Calculated properties

- the reaction SiH3Cl* → SiH2Cl* + H* on Co/Si-terminated CoSi(100) precovered with 3.4 CO per nm², 1.17 nm² cell: harmonic transition-state theory on RPBE//rev-vdW-DF2 (remark: it may split as it lands) 200 °C forward rate constant, log10(k/s⁻¹) 10.2, 300 °C forward rate constant, log10(k/s⁻¹) 10.7, 400 °C forward rate constant, log10(k/s⁻¹) 11.2
- gallium arsenide (GaAs) (F-43m), As substituting for Ga at the Ga-core Lomer edge dislocation, Burgers vector 1/2⟨110⟩, line along ⟨110⟩, glide plane (001), core structure: 5/7 ring, one defect per 16.0 Å of line: r²SCAN (remark: this method missed its lab check in Si; includes the potential of a charged line, which depends on the cell; the crystal between the cell's cores is strongly sheared) segregation energy to the dislocation with E_F at VBM + 0.24 eV, sign chosen so that positive means attraction 2.07 eV, segregation energy to the dislocation with E_F at VBM + 0.37 eV, sign chosen so that positive means attraction 1.94 eV
- bare (0001)-oriented cobalt surface, C atom (in C6H6N; bonded to H and 2 C, and to Co of the surface; one of 2 alike) of the adsorbed product of the step aniline → NHPh* + H* (aniline dissociates at a bond to H), adsorbate coverage of 1.19 per nm²: RPBE ΔSCF on r²SCAN+rVV10 geometries (remark: not checked against measurements; the product may have lower forms) core-level C 1s binding-energy shift (relative to C bonded to H and 2 C in gaseous aniline, C-C 1.39 to 1.40 Å, after adding the adsorbate-free surface's work function) -0.66 eV
- rutile tin dioxide (P42/mnm), Ga-In pair (GaSn–InSn), charge -1, spin 1/2, about Cs symmetry, nucleus: Sn with 6 O at 2.05 to 2.09 Å, 3.61 Å from the atom with the most spin: HSE06 (remark: the isotropic part lacks core polarization) a_iso(¹¹⁹Sn) 16.3 MHz, ¹¹⁹Sn dipolar hyperfine coupling T (A∥ = a_iso + 2T) -0.46 MHz
- H-covered InN(0001)-2×2 with N adatoms, reaction CH3(g) + H* → CH4(g) (abstraction by a radical) at a surface N adatom, 1.30 nm² cell: rev-vdW-DF2//r²SCAN+rVV10 (remark: r2SCAN+rVV10 missed its lab check on barriers; a higher saddle may lie on the way; an electron probably moves on adsorption; the barrier may be largely the molecule's release from another site; the surface has already gained unpaired spins) activation barrier from the adsorbed state 0.92 eV
- Al on Hf's site in a stack of amorphous HfO2 and amorphous SiO2 between TiN(001) electrodes with 1.7 more O per nm², 5.8 Å from the electrode's outer plane at interface 1 (with the amorphous HfO2), in the amorphous HfO2, at a site bonded to 7 O, 8.6×10¹³ per cm²: LAK (remark: one site in one model; includes a wider rearrangement of the stack; not checked against measurements) E_f at the electrode Fermi level, relative to fcc Al and hcp Hf 0.87 eV
- amorphous phase of In-Ga-Zn-O with 2:3:1 cation stoichiometry, Zn atom (bonded to 3 O and 1 H; to 4 O without the defect; 1.68 Å from the defect) at an O vacancy holding one H (charge +1; as H on metal; the missing O was bonded to 1 In, 1 Ga and 2 Zn; nearest metals Zn at 1.9 Å, Zn at 2.0 Å, Ga at 2.1 Å, In at 2.4 Å and In at 3.3 Å): HSE06 on r²SCAN geometries (remark: such values missed their lab check; a learned potential made the glass) ⁶⁷Zn quadrupole coupling constant (C_Q) 16.6 MHz
- silicon carbodiimide nitride (Si2CN4) (Aea2), substitutional Pt on the Si site (PtSi): r²SCAN with HSE06 band edges (remark: the carriers may be the host's own; a charge may not be stable) lowest stable charge state -4 e
- O vacancy near an interface of the HfO2/SiO2/Si(110) stack, SiO2 side of interface 1 between the upper Si(110) surface and amorphous SiO2, depth 1.2 Å, site coordinated to 2 Si: HSE06 (remark: one site in one model; one charge is only metastable; the defect moves or rebonds away from this site; this method missed its lab check; includes rebonding) vertical charge transition level above the Si VBM (charge -1 → 0) 1.15 eV, Franck-Condon shift in the final state of the -1 → 0 charge transition 0.46 eV, ΔQ (0/-1) 10.0 amu^½ Å
- atomic H adsorbed on Ni-terminated δ-Ni2Si(100) (axes b < a < c) precovered with 3.8 SiCl per nm², periodic surface cell of 1.05 square nanometres: rev-vdW-DF2 d(H_ads–Ni_surf), shortest 1.63 angstrom
- O-doped BAs (F-43m, 6.25% of As sites substituted, 2.3×10²¹ cm⁻³), periodic dopants (q = 0, site sym. mm2), undoped r2SCAN cell, w/o SOC: r²SCAN (remark: not checked against measurements) net magnetisation per impurity atom 1 μ_B, magnetic moment of the oxygen atom 0.03 μ_B, magnetic moment on the nearest neighbors of O 0.40 μ_B
- monoclinic HfO2(-111) hydroxylated to 2.3 bridged and 2.3 terminal OH groups/nm², Si atom (bonded to 2 F, and to O and Hf of the surface) of intact adsorbed SiF2, adsorbate coverage of 0.76 per nm²: HSE06 ΔSCF on r²SCAN+rVV10 geometries (remark: its lab check passed, but had no case like this) Si 2p3/2 core-level binding energy (CLBE, from the surface's pre-adsorption vacuum level, aligned to one measured peak) 107.26 eV